{"compound": "free-standing (001) slab of monoclinic (P21/c) HfO2 with 6 cation layers", "system": "2×1, bare, 1 Ce for Hf per cell (53 Å²), dopants in the middle layers of the film", "method": "r²SCAN+rVV10", "remark": "not checked against measurements", "mean change on doping in the bond vectors of cation layer 1, counted from the surface, mean of both faces [angstrom]": 0.03, "mean change on doping in the bond vectors of cation layer 2, counted from the surface, mean of both faces [angstrom]": 0.05, "mean change on doping in the bond vectors of cation layer 3, counted from the surface, mean of both faces [angstrom]": 0.08}
{"compound": "a free-standing (010) film of 6 cation layers cut from polar orthorhombic (Pca21) HfO2", "system": "polar axis c, 2×1 cell, bare, doped with 1 Al for Hf and 1 interstitial H per 53 Å² cell, dopants in the middle layers", "method": "r²SCAN+rVV10", "remark": "not checked against measurements", "mean change on doping in the bond vectors of cation layer 1, counted from the face with the higher vacuum level before doping [angstrom]": 0.26, "mean change on doping in the bond vectors of cation layer 2, counted from the face with the higher vacuum level before doping [angstrom]": 0.47, "mean change on doping in the bond vectors of cation layer 3, counted from the face with the higher vacuum level before doping [angstrom]": 0.38, "mean change on doping in the bond vectors of cation layer 4, counted from the face with the higher vacuum level before doping [angstrom]": 0.25, "mean change on doping in the bond vectors of cation layer 5, counted from the face with the higher vacuum level before doping [angstrom]": 0.09, "mean change on doping in the bond vectors of cation layer 6, counted from the face with the higher vacuum level before doping [angstrom]": 0.04}
{"compound": "a free-standing (001) film of 6 cation layers cut from antipolar orthorhombic (Pbca) Hf0.5Zr0.5O2", "system": "indexed on a 10.0 × 5.2 × 5.1 Å cell, Hf and Zr in alternate planes, bare, doped with 2 Y for Hf and 1 O vacancy per 53 Å² cell, dopants in the outermost cation layer", "method": "r²SCAN+rVV10", "remark": "not checked against measurements; includes a lasting rearrangement of the host", "layer-resolved mean bond-vector change on doping, cation layer 1 from the dopant side [angstrom]": 0.74, "layer-resolved mean bond-vector change on doping, cation layer 2 from the dopant side [angstrom]": 0.33, "layer-resolved mean bond-vector change on doping, cation layer 3 from the dopant side [angstrom]": 0.12, "layer-resolved mean bond-vector change on doping, cation layer 4 from the dopant side [angstrom]": 0.03, "layer-resolved mean bond-vector change on doping, cation layer 5 from the dopant side [angstrom]": 0.02, "layer-resolved mean bond-vector change on doping, cation layer 6 from the dopant side [angstrom]": 0.01}
{"compound": "free-standing (-111) slab of monoclinic (P21/c) HfO2 with 6 cation layers", "system": "adsorbate-free, 2 Y substituted for Hf and 1 O removed per 44 Å² cell, Y at the film center", "method": "r²SCAN+rVV10", "remark": "not checked against measurements", "mean change on doping in the bond vectors of cation layer 1, counted from the surface, mean of both faces [angstrom]": 0.08, "mean change on doping in the bond vectors of cation layer 2, counted from the surface, mean of both faces [angstrom]": 0.12, "mean change on doping in the bond vectors of cation layer 3, counted from the surface, mean of both faces [angstrom]": 0.27}
{"compound": "a free-standing (100) film of 6 cation layers cut from polar orthorhombic (Pca21) Hf0.5Zr0.5O2", "system": "polar axis c, Hf and Zr in alternate planes, 1×2 cell, bare, doped with 2 Lu for Hf and 1 O vacancy per 51 Å² cell, dopants in the outermost cation layer at the face with the lower vacuum level before doping", "method": "r²SCAN+rVV10", "remark": "not checked against measurements; the doped film is only metastable", "mean change on doping in the bond vectors of cation layer 1, counted from the face with the higher vacuum level before doping [angstrom]": 0.01, "mean change on doping in the bond vectors of cation layer 2, counted from the face with the higher vacuum level before doping [angstrom]": 0.01, "mean change on doping in the bond vectors of cation layer 3, counted from the face with the higher vacuum level before doping [angstrom]": 0.02, "mean change on doping in the bond vectors of cation layer 4, counted from the face with the higher vacuum level before doping [angstrom]": 0.04, "mean change on doping in the bond vectors of cation layer 5, counted from the face with the higher vacuum level before doping [angstrom]": 0.13, "mean change on doping in the bond vectors of cation layer 6, counted from the face with the higher vacuum level before doping [angstrom]": 0.49}
{"compound": "a free-standing (101) film of 6 cation layers cut from tetragonal (P42/nmc) HfO2", "system": "indexed on a 3.6 × 3.6 × 5.2 Å cell, bare, doped with 2 N for O and 1 O vacancy per 45 Å² cell, dopants in the outermost cation layer", "method": "r²SCAN+rVV10", "remark": "not checked against measurements; the doped film is only metastable", "layer-resolved mean bond-vector change on doping, cation layer 1 from the dopant side [angstrom]": 0.51, "layer-resolved mean bond-vector change on doping, cation layer 2 from the dopant side [angstrom]": 0.26, "layer-resolved mean bond-vector change on doping, cation layer 3 from the dopant side [angstrom]": 0.08, "layer-resolved mean bond-vector change on doping, cation layer 4 from the dopant side [angstrom]": 0.03, "layer-resolved mean bond-vector change on doping, cation layer 5 from the dopant side [angstrom]": 0.01, "layer-resolved mean bond-vector change on doping, cation layer 6 from the dopant side [angstrom]": 0.00}
{"compound": "freestanding HfO2 membrane with (001) faces and 6 cation layers, derived from the polar oIII polymorph (Pca2_1)", "system": "polar c axis, 1×2 supercell, 2 OH⁻ adsorbed on the positive surface and as many H⁺ on the negative, 2 Nd substituting for Hf and 1 O vacancy, all per 52 Å² cell, dopants in the central layers", "method": "r²SCAN+rVV10", "remark": "not checked against measurements; the doped film is only metastable", "mean change on doping in the bond vectors of cation layer 1, counted from the polarization's positive face [angstrom]": 0.03, "mean change on doping in the bond vectors of cation layer 2, counted from the polarization's positive face [angstrom]": 0.06, "mean change on doping in the bond vectors of cation layer 3, counted from the polarization's positive face [angstrom]": 0.20, "mean change on doping in the bond vectors of cation layer 4, counted from the polarization's positive face [angstrom]": 0.42, "mean change on doping in the bond vectors of cation layer 5, counted from the polarization's positive face [angstrom]": 0.53, "mean change on doping in the bond vectors of cation layer 6, counted from the polarization's positive face [angstrom]": 0.49}
{"compound": "a free-standing (010) film of 6 cation layers cut from polar orthorhombic (Pca21) HfO2", "system": "polar axis c, 2×1 cell, bare, doped with 1 La for Hf and 1 interstitial H per 53 Å² cell, dopants in the second cation layer at the face with the higher vacuum level before doping", "method": "r²SCAN+rVV10", "remark": "not checked against measurements", "mean change on doping in the bond vectors of cation layer 1, counted from the face with the higher vacuum level before doping [angstrom]": 0.18, "mean change on doping in the bond vectors of cation layer 2, counted from the face with the higher vacuum level before doping [angstrom]": 0.19, "mean change on doping in the bond vectors of cation layer 3, counted from the face with the higher vacuum level before doping [angstrom]": 0.09, "mean change on doping in the bond vectors of cation layer 4, counted from the face with the higher vacuum level before doping [angstrom]": 0.03, "mean change on doping in the bond vectors of cation layer 5, counted from the face with the higher vacuum level before doping [angstrom]": 0.02, "mean change on doping in the bond vectors of cation layer 6, counted from the face with the higher vacuum level before doping [angstrom]": 0.01}
{"compound": "free-standing (-111) slab of monoclinic (P21/c) HfO2 with 6 cation layers", "system": "bare slab, 2 Lu_Hf + 1 V_O per 44 Å² cell, Lu in the topmost cation layer", "method": "r²SCAN+rVV10", "remark": "not checked against measurements", "layer-resolved mean bond-vector change on doping, cation layer 1 from the dopant side [angstrom]": 0.42, "layer-resolved mean bond-vector change on doping, cation layer 2 from the dopant side [angstrom]": 0.07, "layer-resolved mean bond-vector change on doping, cation layer 3 from the dopant side [angstrom]": 0.02, "layer-resolved mean bond-vector change on doping, cation layer 4 from the dopant side [angstrom]": 0.01, "layer-resolved mean bond-vector change on doping, cation layer 5 from the dopant side [angstrom]": 0.01, "layer-resolved mean bond-vector change on doping, cation layer 6 from the dopant side [angstrom]": 0.01}
{"compound": "t-Hf0.5Zr0.5O2 (101) slab in vacuum (P42/nmc, 6 cation layers)", "system": "indexed on a 3.6 × 3.6 × 5.2 Å cell, Hf and Zr in alternate planes, with 2 H2O taken up on each face, doped with 1 Ti for Hf per 45 Å² cell, dopants in the middle layers", "method": "r²SCAN+rVV10", "remark": "not checked against measurements; the doped film is only metastable; sensitive to the arrangement of H", "mean change on doping in the bond vectors of cation layer 1, counted from the face with the higher vacuum level before doping [angstrom]": 0.03, "mean change on doping in the bond vectors of cation layer 2, counted from the face with the higher vacuum level before doping [angstrom]": 0.08, "mean change on doping in the bond vectors of cation layer 3, counted from the face with the higher vacuum level before doping [angstrom]": 0.14, "mean change on doping in the bond vectors of cation layer 4, counted from the face with the higher vacuum level before doping [angstrom]": 0.09, "mean change on doping in the bond vectors of cation layer 5, counted from the face with the higher vacuum level before doping [angstrom]": 0.03, "mean change on doping in the bond vectors of cation layer 6, counted from the face with the higher vacuum level before doping [angstrom]": 0.04}
{"compound": "a free-standing (100) film of 6 cation layers cut from polar orthorhombic (Pca21) Hf0.5Zr0.5O2", "system": "polar axis c, Hf and Zr in alternate planes, 1×2 cell, bare, doped with 1 Si for Hf per 51 Å² cell, dopants in the middle layers", "method": "r²SCAN+rVV10", "remark": "not checked against measurements; includes the doped film's leaving its phase", "mean change on doping in the bond vectors of cation layer 1, counted from the face with the higher vacuum level before doping [angstrom]": 0.33, "mean change on doping in the bond vectors of cation layer 2, counted from the face with the higher vacuum level before doping [angstrom]": 0.39, "mean change on doping in the bond vectors of cation layer 3, counted from the face with the higher vacuum level before doping [angstrom]": 0.43, "mean change on doping in the bond vectors of cation layer 4, counted from the face with the higher vacuum level before doping [angstrom]": 0.46, "mean change on doping in the bond vectors of cation layer 5, counted from the face with the higher vacuum level before doping [angstrom]": 0.53, "mean change on doping in the bond vectors of cation layer 6, counted from the face with the higher vacuum level before doping [angstrom]": 0.31}
{"compound": "t-ZrO2 (101) slab in vacuum (P42/nmc, 6 cation layers)", "system": "indexed on a 3.6 × 3.6 × 5.2 Å cell, with 2 H2O taken up on each face, doped with 1 La for Zr and 1 interstitial H per 45 Å² cell, dopants in the second cation layer", "method": "r²SCAN+rVV10", "remark": "not checked against measurements", "layer-resolved mean bond-vector change on doping, cation layer 1 from the dopant side [angstrom]": 0.50, "layer-resolved mean bond-vector change on doping, cation layer 2 from the dopant side [angstrom]": 0.32, "layer-resolved mean bond-vector change on doping, cation layer 3 from the dopant side [angstrom]": 0.11, "layer-resolved mean bond-vector change on doping, cation layer 4 from the dopant side [angstrom]": 0.02, "layer-resolved mean bond-vector change on doping, cation layer 5 from the dopant side [angstrom]": 0.01, "layer-resolved mean bond-vector change on doping, cation layer 6 from the dopant side [angstrom]": 0.01}
{"compound": "6-cation-layer free-standing (10-10) slab of hexagonal wurtzite GaN (P63mc)", "system": "p(2×1), clean surfaces, 1 Al on Ga sites per 33 Å², dopants one cation layer below the surface", "method": "r²SCAN+rVV10", "remark": "not checked against measurements", "layer-resolved mean bond-vector change on doping, cation layer 1 from the dopant side [angstrom]": 0.02, "layer-resolved mean bond-vector change on doping, cation layer 2 from the dopant side [angstrom]": 0.04, "layer-resolved mean bond-vector change on doping, cation layer 3 from the dopant side [angstrom]": 0.02, "layer-resolved mean bond-vector change on doping, cation layer 4 from the dopant side [angstrom]": 0.00, "layer-resolved mean bond-vector change on doping, cation layer 5 from the dopant side [angstrom]": 0.00, "layer-resolved mean bond-vector change on doping, cation layer 6 from the dopant side [angstrom]": 0.00}
{"compound": "a free-standing (-111) film of 6 cation layers cut from monoclinic (P21/c) ZrO2", "system": "bare, doped with 1 N for O and 1 F for O per 44 Å² cell, dopants in the outermost cation layer", "method": "r²SCAN+rVV10", "remark": "not checked against measurements", "layer-resolved mean bond-vector change on doping, cation layer 1 from the dopant side [angstrom]": 0.14, "layer-resolved mean bond-vector change on doping, cation layer 2 from the dopant side [angstrom]": 0.04, "layer-resolved mean bond-vector change on doping, cation layer 3 from the dopant side [angstrom]": 0.01, "layer-resolved mean bond-vector change on doping, cation layer 4 from the dopant side [angstrom]": 0.00, "layer-resolved mean bond-vector change on doping, cation layer 5 from the dopant side [angstrom]": 0.00, "layer-resolved mean bond-vector change on doping, cation layer 6 from the dopant side [angstrom]": 0.01}
{"compound": "a free-standing (110) film of 6 cation layers cut from rutile (P42/mnm) TiO2", "system": "2×1 cell, bare, doped with 1 Al for Ti and 1 F for O per 38 Å² cell, dopants in the second cation layer", "method": "r²SCAN+rVV10", "remark": "not checked against measurements", "layer-resolved mean bond-vector change on doping, cation layer 1 from the dopant side [angstrom]": 0.06, "layer-resolved mean bond-vector change on doping, cation layer 2 from the dopant side [angstrom]": 0.13, "layer-resolved mean bond-vector change on doping, cation layer 3 from the dopant side [angstrom]": 0.07, "layer-resolved mean bond-vector change on doping, cation layer 4 from the dopant side [angstrom]": 0.04, "layer-resolved mean bond-vector change on doping, cation layer 5 from the dopant side [angstrom]": 0.02, "layer-resolved mean bond-vector change on doping, cation layer 6 from the dopant side [angstrom]": 0.01}
{"compound": "t-Hf0.5Zr0.5O2 (101) slab in vacuum (P42/nmc, 6 cation layers)", "system": "indexed on a 3.6 × 3.6 × 5.2 Å cell, Hf and Zr in alternate planes, with 2 H2O taken up on each face, doped with 1 Sr for Hf and 1 O vacancy per 45 Å² cell, dopants in the outermost cation layer at the face with the higher vacuum level before doping", "method": "r²SCAN+rVV10", "remark": "not checked against measurements; sensitive to the arrangement of H", "mean change on doping in the bond vectors of cation layer 1, counted from the face with the higher vacuum level before doping [angstrom]": 0.42, "mean change on doping in the bond vectors of cation layer 2, counted from the face with the higher vacuum level before doping [angstrom]": 0.18, "mean change on doping in the bond vectors of cation layer 3, counted from the face with the higher vacuum level before doping [angstrom]": 0.06, "mean change on doping in the bond vectors of cation layer 4, counted from the face with the higher vacuum level before doping [angstrom]": 0.02, "mean change on doping in the bond vectors of cation layer 5, counted from the face with the higher vacuum level before doping [angstrom]": 0.00, "mean change on doping in the bond vectors of cation layer 6, counted from the face with the higher vacuum level before doping [angstrom]": 0.00}
{"compound": "free-standing (001) slab of monoclinic (P21/c) Hf0.5Zr0.5O2 with 6 cation layers", "system": "Hf and Zr in alternate planes, 2×1 cell, bare, doped with 2 N for O and 1 O vacancy per 53 Å² cell, dopants in the second cation layer at the face with the lower vacuum level before doping", "method": "r²SCAN+rVV10", "remark": "not checked against measurements", "mean change on doping in the bond vectors of cation layer 1, counted from the face with the higher vacuum level before doping [angstrom]": 0.04, "mean change on doping in the bond vectors of cation layer 2, counted from the face with the higher vacuum level before doping [angstrom]": 0.06, "mean change on doping in the bond vectors of cation layer 3, counted from the face with the higher vacuum level before doping [angstrom]": 0.09, "mean change on doping in the bond vectors of cation layer 4, counted from the face with the higher vacuum level before doping [angstrom]": 0.32, "mean change on doping in the bond vectors of cation layer 5, counted from the face with the higher vacuum level before doping [angstrom]": 0.21, "mean change on doping in the bond vectors of cation layer 6, counted from the face with the higher vacuum level before doping [angstrom]": 0.07}